Al₃Cu₂ (P3̄m1, no. 164), +2.4% [11̄00] uniaxial strain | DFT-PBEsol | volume 14.6 Å³/atom
AgCl₆Cs₂Sb double perovskite | DFT-PBEsol | lowest ω_opt(Γ) (< 0 if imaginary) 19.04 cm^-1 | one-third of the trace of the high-frequency dielectric tensor 4.856 | mean long-wavelength refractive index 2.204 | birefringence Δn (ne − no) 0.000